## Pt6AlSn [Fm-3m]
Meep, on r2SCAN results
wire-grid extinction ratio (ER) at λ = 193 nm: 27.9 dB
wire-grid polarizer transmittance at 193 nm: 28 %

## Sc2Hf2C3Cl2 [P-3m1], gap: HSE06, wavelength: 193, period: 100, width: 30, height: 150
Meep, on r2SCAN results
wire-grid extinction ratio (ER) at λ = 193 nm: 34.6 dB
wire-grid polarizer transmittance at 193 nm: 27 %

## Y2WO6 [P321], gap: HSE06, wavelength: 193, period: 100, width: 30, height: 150
Meep, on r2SCAN with the gap of HSE06 results
wire-grid extinction ratio (ER) at λ = 193 nm: 34.1 dB
wire-grid polarizer transmittance at 193 nm: 27 %

## ReB3 [P63/mmc]
Meep, on r2SCAN results
wire-grid extinction ratio (ER) at λ = 193 nm: 27.7 dB
wire-grid polarizer transmittance at 193 nm: 29 %

## Ba2OS [Pmmn]
Meep, on r2SCAN+rVV10 with the gap of HSE06 results
wire-grid extinction ratio (ER) at λ = 193 nm: 34.1 dB
wire-grid polarizer transmittance at 193 nm: 26 %

## SrTa2N4 [P2_1]
Meep, on r2SCAN with the gap of HSE06 results
wire-grid extinction ratio (ER) at λ = 193 nm: 51.1 dB
wire-grid polarizer transmittance at 193 nm: 27 %

## NaNbSiO5 [Pna2_1]
Meep, on r2SCAN with the gap of HSE06 results
wire-grid extinction ratio (ER) at λ = 193 nm: 30.7 dB
wire-grid polarizer transmittance at 193 nm: 30 %

## Ca2SbI [R3m]
Meep, on r2SCAN with the gap of HSE06 results
wire-grid extinction ratio (ER) at λ = 193 nm: 24.5 dB
wire-grid polarizer transmittance at 193 nm: 28 %

## LaGd4Y3O8Te2F4 [P4mm], gap: own, wavelength: 193, period: 100, width: 30, height: 150
Meep, on r2SCAN results
wire-grid extinction ratio (ER) at λ = 193 nm: 35.9 dB
wire-grid polarizer transmittance at 193 nm: 29 %

## Ga3Al7Se15 [Cc]
Meep, on r2SCAN with the gap of HSE06 results
wire-grid extinction ratio (ER) at λ = 193 nm: 30.2 dB
wire-grid polarizer transmittance at 193 nm: 27 %

## Mg2ZnN2 [I4/mmm]
Meep, on r2SCAN with the gap of HSE06 results
wire-grid extinction ratio (ER) at λ = 193 nm: 41.2 dB
wire-grid polarizer transmittance at 193 nm: 27 %

## AsP [R3m]
Meep, on r2SCAN results
wire-grid extinction ratio (ER) at λ = 193 nm: 17.5 dB
wire-grid polarizer transmittance at 193 nm: 37 %

## magnesium telluride [F-43m]
Meep, on r2SCAN+rVV10 with the gap of HSE06 results
wire-grid extinction ratio (ER) at λ = 193 nm: 27.8 dB
wire-grid polarizer transmittance at 193 nm: 28 %

## copper thiophosphate [I-42m], gap: HSE06, wavelength: 193, period: 100, width: 30, height: 150
Meep, on r2SCAN with the gap of HSE06 results
wire-grid extinction ratio (ER) at λ = 193 nm: 37.5 dB
wire-grid polarizer transmittance at 193 nm: 24 %

## GaAl2SI5 [P-1], gap: HSE06, wavelength: 193, period: 100, width: 30, height: 150
Meep, on r2SCAN with the gap of HSE06 results
wire-grid extinction ratio (ER) at λ = 193 nm: 33.1 dB
wire-grid polarizer transmittance at 193 nm: 30 %

## CaDyTiNbO4N2 [Pc]
Meep, on r2SCAN with the gap of HSE06 results
wire-grid extinction ratio (ER) at λ = 193 nm: 50.9 dB
wire-grid polarizer transmittance at 193 nm: 28 %